* non-crystalline SiO2 with 4.1 surface OH groups per square nanometer, MoO2Cl2 adsorbed on a full inhibitor layer of hexamethyldisilazane (bound by SiMe3(NHSiMe3) + H* → SiC3H9* + SiC3H11N; 2.8 per nm²), less one molecule per cell,, in-plane cell area 1.45 nm²: optB88-vdW//r²SCAN+rVV10 (remark: not checked against measurements; one patch of a glass that a learned potential made; the slab has a lower form) energy of molecular adsorption, with negative values meaning bound -0.67 eV
* Br-loss channel forming TaCl4⁻ in DEA to gaseous TaCl4Br: ωB97M-V//ωB97X-D3(BJ) (remark: not checked against measurements; far from the other functionals; a ground state's spin is unsure) E_th (thermochemical, 0 K) 0.82 eV
* bare W(110) surface, WCl5 adsorbed on a full inhibitor layer of aniline (bound by aniline → C6H6N* + ½ H2; 2.0 per nm²), in-plane cell area 1.48 nm²: r²SCAN+rVV10 (remark: not checked against measurements; the inhibitors move aside, over an unknown barrier) energy of molecular adsorption, with negative values meaning bound -4.63 eV
* amorphous mixed oxide of indium, gallium and zinc in the atomic proportions 5:1:3, O atom (bonded to 1 In, 1 Ga and 2 Zn; 3.70 Å from the defect) at an O vacancy (charge 0; the missing O was bonded to 2 In and 2 Zn; nearest metals Zn at 1.7 Å, Zn at 1.8 Å, In at 2.4 Å, In at 2.7 Å and Zn at 2.7 Å): HSE06 on r²SCAN geometries (remark: such values missed their lab check; a learned potential made the glass) ¹⁷O C_Q -1.59 MHz
* O2 adsorbed on GaN(0001) with OH on 3/4 of the top Ga atoms and H2O on the remaining 1/4, coverage 0.95 × 10¹⁴ cm⁻², molecular state: r²SCAN+rVV10 (remark: the slab has an unscreened polarization field; the surface is metastable, as it has a lower form) total Bader charge summed over the adsorbate atoms, net of nuclear charge -0.01 e, change in vacuum level on adsorption -0.02 eV, absolute value of the Hirshfeld magnetic moment on the adsorbate 1.98 μB
* gas-phase reaction Ge(dmap)2 + H2O → Ge(OH)(dmap) + Hdmap, dmap: 1-dimethylamino-2-propoxo: ωB97M-V//PBE0-D3(BJ) (remark: not checked against measurements; the barrier from the reactants' complex may be much higher) apparent enthalpy barrier of the single step at 298 K, relative to infinitely separated reactants 56.1 kJ mol⁻¹, ΔG^‡ at 298 K, 1 bar for one step, referenced to isolated reactants 100 kJ mol⁻¹, ΔG^‡ at 500 K, 1 bar for one step, referenced to isolated reactants 133 kJ mol⁻¹, ΔG^‡ at 700 K, 1 bar for one step, referenced to isolated reactants 165 kJ mol⁻¹
* the reaction CHCHC* + O* → CCHC* + OH* on Rh(211): r²SCAN+rVV10//rev-vdW-DF2 (remark: not checked against measurements; the slab's lower magnetic state isn't used) reaction energy for separately adsorbed reactants and products 0.18 eV
* pristine Ru(0001), I atom (bonded to C, and to 3 Ru of the surface) of intact adsorbed EtI, coverage = 0.99/nm2: RPBE ΔSCF on r²SCAN+rVV10 geometries (remark: its lab check passed, but had no case like this; at best metastable, as a reacted form is lower) binding energy E_b of the iodine 3d5/2 level with respect to the Fermi energy after calibration to one experimental line 620.64 eV
* otherwise Cl-passivated Si(001)-(2 × 1) surface, reaction Si3H8(g) → Si2H5* + SiH3* (dissociative adsorption) at the two atoms of one dimer (bare Si and bare Si), A_cell = 2.36 nm²: r²SCAN+rVV10 (remark: not checked against measurements) adsorption energy E_ads of the reactant (negative = exothermic) -0.75 eV, energy change on forming the product from the separated reactants -2.76 eV
* hydrogenated amorphous silicon carbonitride (SiCN:H) with 21% H (modelled as Si46N32C26H28), reaction Si-C + NH3 → Si-NH2 + H-C of one molecule with one Si-C bond, at one 1.96 Å bond picked for a low transition state, with the attacked Si bonded to 1 H and 3 C, and the leaving C to 4 Si at angles of 87°, 99° and 117° to the bond, with the molecule beside it, before it reacts: r²SCAN+rVV10 (remark: the glass is a bond-switching model) Bader effective charge of the Si being attacked 2.73 e, atoms-in-molecules (AIM) net charge of the leaving carbon -2.72 e, net atomic charge of the molecule's N from Bader analysis -1.18 e, Bader charge of the transferred hydrogen 0.39 e
* pristine Ir(111), Cl atom (in Cl3OW; bonded to W, and to Ir of the surface; Cl-W 2.48 Å, Cl-surface Ir 2.43 Å) of reacted WOCl4 (split into Cl3OW (on Ir) and Cl (on Ir)), coverage = 0.98/nm2: r²SCAN on r²SCAN+rVV10 geometries (remark: other products may be lower) atoms-in-molecules (AIM) charge on Cl in the ground state -0.46 e, Bader charge of Cl with the core hole (hole charge included) 0.01 e, increase in the adsorbate's Bader electron population with the core hole (an overestimate of the charge transfer) 0.69
* low-density a-InGaZnO4 (ρ = 5.53 g/cm³), O atom (neighbours Ga at 1.84 Å (which has 4 O), In at 2.16 Å (6 O), Zn at 2.19 Å (5 O), In at 2.32 Å (6 O)), pristine structure from quench run 2, 1 eV line broadening, absolute energy scale set by the measured peak of ZnO: r²SCAN with a full core hole (remark: not checked against measurements; a learned potential made the glass) O K-edge XAS peak cross-section (1st of 2 peaks) 0.94 Mb, O K-edge absorption cross section at the 2nd of 2 peaks 1.01 Mb
* β-silicon nitride (P6_3/m, no. 176), N-site vacancy neighboring Mg replacing Si, charge -2, spin 1/2, on the N site with 3 Si at a mean 1.73 Å, about Cs symmetry, nucleus: N with 3 Si at 1.72 to 1.78 Å, 4.5 Å from the atom with the most spin: HSE p-orbital spin population in the atom's PAW sphere 0.049 electrons
* RuCl(CO) adsorbed on Al-terminated RuAl(100) precovered with 5.6 I per nm², slab cell with a surface area of 1.07 nm²: rev-vdW-DF2 (remark: this method missed its lab check on clean surfaces) formation energy (reference states: Ru(s), CH4(g), H2O(g), HCl(g), H2(g)) 1.03 eV, ΔE_ads relative to the clean surface (positive = weaker adsorption) 0.83 eV
* bare Cu(111), RuO4 adsorbed on a full inhibitor layer of butylamine (bound by BuNH2 → C4H10N* + ½ H2; 6.1 per nm²), 1.48 nm² cell, gas at 10 Pa: transition-state theory on rev-vdW-DF2//r²SCAN+rVV10 (remark: not checked against measurements; it binds more strongly between the inhibitors; the adsorbed precursor is ionized, so this holds only at about one per cell; with estimated vibrations) log10 of the equilibrium fractional coverage by the intact molecule at 250 °C, ignoring reactions -5.2
* amorphous HfO2, one H2 molecule, at one cell's lowest site, centred 2.18 Å from the nearest atom of the undisturbed glass, closest contact H to O 1.97 Å, at rest: r²SCAN+rVV10 (remark: a learned potential made the glass; for the intact gas, which may also react with the glass) Bader charge q_mol of the molecule 0.00 e, molecular bond length 0.761 Å, maximum displacement magnitude among the glass matrix atoms 0.15 Å, energy cost of deforming the glass 0.07 eV
* hydroxylated anatase TiO2(001) (4.7 terminal OH per nm²) with adsorbed CF4, coverage 0.78 × 10¹⁴ cm⁻², molecular state: r²SCAN+rVV10 (remark: the real surface's reconstruction is left out) deformation energy of the substrate 0.00 eV, deformation energy of the adsorbate 0.00 eV, interaction energy of the deformed adsorbate and surface -0.28 eV, non-local dispersion part of the adsorption energy -0.17 eV, change in zero-point vibrational energy on adsorption 0.01 eV, highest harmonic ν̃ of the adsorbate 1252 cm⁻¹
* amorphous mixed oxide of indium, gallium and zinc in the atomic proportions 2:3:1, O atom (bonded to 1 In and 2 Ga; 3.28 Å from the defect) at interstitial H (charge -1; as a hydroxyl; nearest metals Ga at 2.5 Å, In at 2.5 Å, Ga at 2.6 Å, Ga at 3.0 Å and Ga at 3.0 Å): r²SCAN (remark: not checked against measurements; a learned potential made the glass; it may ionize in a larger cell; metals trap two of the electrons, and in HSE06 such forms are almost never as stable as charge +1; without the cell's charged background, about 0.2 eV higher per unit of positive charge; with the core hole its sign may differ) initial-state O 1s core-level shift (CLS) from the mean O binding energy in the defect-free film 0.08 eV, initial-state O 1s core-level binding energy shift relative to the same atom in the defect-free structure -0.11 eV
* isolated neutral Lu–Hf atom pair, lowest-energy electronic solution found, classical scattering integral over the repulsive part of the pair potential, energy as E_CM: scalar-relativistic LDA (remark: not checked against measurements) elastic momentum-transfer cross section Q_m at 100 eV 4.99 Å², elastic momentum-transfer cross section Q_m at 300 eV 3.36 Å², elastic momentum-transfer cross section Q_m at 1000 eV 2.05 Å², elastic momentum-transfer cross section Q_m at 3000 eV 1.22 Å²
* amorphous In-Ga oxide (In:Ga = 3:1), In atom (neighbours O at 2.01, 2.05, 2.10 and 2.18 Å; nearest metal In at 3.25 Å; 2.27 Å from the defect) at an O vacancy (charge +1; the missing O was bonded to 4 In; nearest metals In at 2.2 Å, In at 2.3 Å, In at 2.3 Å, In at 2.4 Å and In at 3.6 Å): HSE06 on r²SCAN geometries (remark: a learned potential made the glass; it may ionize in a larger cell; this form is never the stable one in HSE06) s-channel spin population in the atom's projector augmented-wave sphere 0.016 electrons, p-orbital spin population in the atom's PAW sphere 0.012 electrons, d component of the site-projected spin magnetisation (PAW sphere) 0.007 electrons
* gas-phase reaction In(OiPr)3 → InH(OiPr)2 + Me2CO: transition-state theory on ωB97M-V//PBE0-D3(BJ) (remark: not checked against measurements) log10 of the high-pressure-limit rate constant in s⁻¹ at 200 °C 0.6, log10 of the high-pressure-limit rate constant in s⁻¹ at 300 °C 3.0, log10 of the high-pressure-limit rate constant in s⁻¹ at 400 °C 4.8
* AlN in the wurtzite structure, (0001) film with ε_xx = ε_yy = +2% in the film plane, all dipoles reversed together via the layered hexagonal structure: HSE06 on r²SCAN+rVV10 geometries calculated energy gap (at the transition state) 4.93 eV
* reaction MoO2F2(g) + 1/4 (CH3)3CNH2(g) → Mo(s) + CO2(g) + 1/4 NH3(g) + 2 HF(g): ωB97M-V with measured sublimation enthalpies (remark: this method missed its lab check) reaction enthalpy at 298 K 0.03 eV
* Pca2₁ Hf0.5Zr0.5O2 with 6.25% Gd on cation sites, compensated by vacancies on 1.56% of O sites, one Hf15Zr15Gd2O63 quasi-random supercell as a single-domain (111) film, equibiaxial strain of -1%, Voigt axes set with 1 on the long axis and 3 on the polarization vector counted from the fluorite structure: r²SCAN+rVV10 clamped-ion contribution to the piezoelectric constant e33 0.60 C m⁻², e33 (internal-strain contribution) -2.23 C m⁻², clamped-ion elastic stiffness C33 438 GPa
* an isolated pair of neutral F and Mn atoms, lowest electronic state found, spin-unrestricted: scalar-relativistic r²SCAN ⟨S²⟩(R = 0.4 Å) 6.00, ⟨S²⟩(R = 0.45 Å) 0.00, ⟨S²⟩(R = 0.5 Å) 0.00, ⟨S²⟩(R = 0.6 Å) 2.00, ⟨S²⟩(R = 0.7 Å) 2.00, ⟨S²⟩(R = 0.8 Å) 0.00
* germanium (100) surface in the 2×1 reconstruction with one hydrogen atom at each end of every dimer, etch step (*Ge)2GeF2 + F2(g) → (*Ge)GeF3 + *GeF (F2 breaking the Ge-Ge back bond; once the site has reacted with 1 HF), A_cell = 1.28 nm²: r²SCAN+rVV10 vibrational zero-point correction to the product energy with respect to the infinitely separated reactants 0.05 eV
* HOSFO + O channel of gas-phase FSO3H dissociation, parent molecule: fluorosulfonic acid: CCSD(T)//ωB97X-D3(BJ) (remark: not checked against measurements) D_0 4.32 eV
* gas-phase reaction In(NMe2)2 → In(NMe2) + NMe2: a collision-limit estimate on r²SCAN-D4//PBE0-D3(BJ) (remark: not checked against measurements) log₁₀ of the upper-bound high-pressure-limit rate coefficient in s⁻¹ at 200 °C 10.6, log₁₀ of the upper-bound high-pressure-limit rate coefficient in s⁻¹ at 300 °C 12.0, log₁₀ of the upper-bound high-pressure-limit rate coefficient in s⁻¹ at 400 °C 12.9
* a-In-Ga-O (cation ratio In:Ga = 1:1), O atom (bonded to 2 In and 2 Ga; to 1 In and 2 Ga without the defect; 2.94 Å from the defect) at an O vacancy holding one H (charge +1; as H on metal; the missing O was bonded to 3 In; nearest metals In at 2.0 Å, In at 2.2 Å, In at 2.5 Å, Ga at 3.4 Å and In at 3.4 Å): r²SCAN (remark: not checked against measurements; a learned potential made the glass; without the cell's charged background, about 0.2 eV higher per unit of positive charge; with the core hole its sign may differ) initial-state O 1s core-level shift (CLS) from the mean O binding energy in the defect-free film 0.34 eV, initial-state O 1s core-level binding energy shift relative to the same atom in the defect-free structure 0.33 eV
* amorphous In2O3, O atom (bonded to 4 In; 3.40 Å from the defect) at interstitial H (charge +1; as a hydroxyl; nearest metals In at 2.7 Å, In at 2.7 Å, In at 2.7 Å, In at 2.8 Å and In at 2.9 Å): r²SCAN (remark: not checked against measurements; a learned potential made the glass; without the cell's charged background, about 0.2 eV higher per unit of positive charge; with the core hole its sign may differ) initial-state O 1s core-level shift (CLS) from the mean O binding energy in the defect-free film 0.20 eV, initial-state O 1s core-level binding energy shift relative to the same atom in the defect-free structure 0.25 eV
* hydroxylated wurtzite ZnO(0001) (5.6 bridging OH nm⁻²), reaction O-ZnEt* + N2O → O-Zn(OEt)* + N2 (oxidant's insertion; following O-H* + ZnEt2 → O-ZnEt* + C2H6; the grafted Zn is bonded to one O and one OH of the surface), in-plane supercell area 1.08 nm²: transition-state theory on rev-vdW-DF2//r²SCAN+rVV10 (remark: not checked against measurements; a structure isn't fully relaxed; the polar slab has an unscreened field) log10 of the gas-surface reaction rate in s⁻¹ per free site at a reactant gas pressure of 1 Torr and 100 °C -13.6, log10 of the gas-surface reaction rate in s⁻¹ per free site at a reactant gas pressure of 1 Torr and 200 °C -10.1, log10 of the gas-surface reaction rate in s⁻¹ per free site at a reactant gas pressure of 1 Torr and 300 °C -7.7, log10 of the gas-surface reaction rate in s⁻¹ per free site at a reactant gas pressure of 1 Torr and 400 °C -6.0, log10 k (s⁻¹) for barrier crossing from the adsorbed state, 100 °C -6.1, log10 k (s⁻¹) for barrier crossing from the adsorbed state, 200 °C -2.1
* fragmentation of surface-bound Al(N(CH3)2)(CH3) into Al(CH3) and N(CH3)2 adsorbates on the aluminum-terminated (110) facet of Al3Ta: RPBE//rev-vdW-DF2 (remark: this method puts whole depositions too far uphill) reaction energy for separately adsorbed reactants and products 0.42 eV